{"compound": "Rb₂PdBrCl₃", "space_group": "Amm2", "method": "r²SCAN+rVV10", "electron occupation of the 4p subshell per rubidium atom": 6.0, "normalized first moment of the occupied Rb 4p projected density of states about the VBM [eV]": -9.28, "electron occupation of the 4d subshell per palladium atom": 8.8, "normalized first moment of the occupied Pd 4d projected density of states about the VBM [eV]": -1.46, "electron occupation of the 4p subshell per bromine atom": 5.5, "normalized first moment of the occupied Br 4p projected density of states about the VBM [eV]": -1.66}
{"compound": "Cs₂CuPS₄", "space_group": "Fddd", "method": "r²SCAN+rVV10", "mean Bader atomic volume of cesium [Å3]": 38.0, "mean Bader atomic volume of copper [Å3]": 14.8, "mean Bader atomic volume of phosphorus [Å3]": 10.2, "mean Bader atomic volume of sulfur [Å3]": 31.7}
{"compound": "CdTcO4Cl", "space_group": "C2/m", "method": "r²SCAN shifted to the HSE06 gap", "refractive index along the b axis at 589 nm": 1.96, "index of refraction for a-polarized light (589 nm)": 1.98, "index of refraction at 589 nm for light polarized perpendicular to the ab-plane": 2.00}
{"compound": "Ba₂AsTe₄", "space_group": "P2₁/m", "method": "HSE06", "calculated band gap including spin-orbit coupling [eV]": 0.00}
{"compound": "rubidium neodymium sulfide RbNdS₂", "space_group": "R3̄m", "method": "r²SCAN+rVV10 shifted to the HSE06 gap", "remark": "4f levels left out", "photon energy at which the direct absorption coefficient reaches 1 μm⁻¹ [eV]": 3.62, "calculated offset of the absorption onset above the band gap [eV]": 0.50, "photon energy at which the direct absorption coefficient reaches 10 μm⁻¹ [eV]": 3.72, "direct optical absorption coefficient α at λ = 589 nm [per μm]": 0.00, "ideal solar cell efficiency for a 0.5 μm thick absorber with direct absorption only [%]": 0.7}
{"compound": "lithium ruthenium iridium oxide Li₄RuIrO₆", "space_group": "C2", "method": "r2SCAN", "energy above the convex hull [meV atom⁻¹]": 17, "cohesive energy per atom [eV/atom]": 4.70, "crystallographic density Dx [g/cm^3]": 6.47, "SOC-corrected formation energy [eV/atom]": -1.644}
{"compound": "Sc6Pb5", "space_group": "Ibam", "method": "r2SCAN", "unscreened Drude plasma energy [eV]": 1.68, "lowest unscreened intraband plasma energy over electric-field directions [eV]": 1.42, "energy of the lowest plasmon mode [eV]": 13.50, "solar absorptance of an opaque sample [%]": 47, "luminous transmittance of a 10 nm thick film [%]": 24, "bandwidth of hyperbolic dispersion [eV]": 0.00}
{"compound": "cesium calcium cadmium phosphide Cs₂CaCdP₂", "space_group": "P4̄m2", "method": "r²SCAN+rVV10", "absolute value of the nuclear quadrupole coupling constant of calcium [MHz]": 1.24, "Ca NQR frequency ν_NQR (highest line) [MHz]": 0.267, "principal EFG component Vzz at the Cd site [×10²¹ V/m²]": 5.46, "EFG asymmetry parameter η at the Cd site": 0.00, "principal EFG component Vzz at the P site [×10²¹ V/m²]": -7.17, "EFG asymmetry parameter η at the P site": 0.80}
{"compound": "barium palladium indium oxide Ba₂PdInO₆", "space_group": "Fm3̄m", "method": "r2SCAN", "bulk elastic modulus [GPa]": 144}
{"compound": "Mg₅Sn₆ intermetallic", "space_group": "C2/m", "method": "r2SCAN", "mean imaginary part of the interband dielectric function from 800 to 2500 nm": 22}
{"compound": "Hf3Cu2In3", "space_group": "P-62m", "method": "r2SCAN", "mean Bader atomic volume of hafnium [Å3]": 16.1, "mean Bader atomic volume of copper [Å3]": 17.4, "mean Bader atomic volume of indium [Å3]": 23.2}
{"compound": "YPt3Ga3", "space_group": "R-3", "method": "r2SCAN", "formation energy per atom [eV/atom]": -0.87}
{"compound": "yttrium niobium iridium silicide Y₂NbIr₄Si₃", "space_group": "P4̄m2", "method": "r2SCAN", "resistivity × MFP, worst axis [×10⁻¹⁶ Ω m²]": 46.8}
{"compound": "TiV₂ intermetallic", "space_group": "I4/mmm", "method": "r2SCAN", "optical absorption per unit volume of a small spherical particle in water between 400 and 700 nm [μm²/μm³]": 12, "optical absorption per unit volume of a small spherical particle in water between 700 and 1350 nm [μm²/μm³]": 5.6}
{"compound": "Fe₆SiB₂", "space_group": "Immm", "method": "r2SCAN", "mean Bader effective charge QB of Fe [e]": 0.27, "mean Bader effective charge QB of Si [e]": -0.20, "mean Bader effective charge QB of B [e]": -0.71}
{"compound": "barium strontium silver hydride BaSrAg₂H₆", "space_group": "C2/c", "method": "r²SCAN + SOC", "magnitude of the valence-band spin splitting [meV]": 0.00, "linear-in-k valence-band spin-splitting parameter [eV Å]": 0.00, "CB spin splitting [meV]": 0.00, "k-linear conduction-band spin-splitting coefficient [eV Å]": 0.00}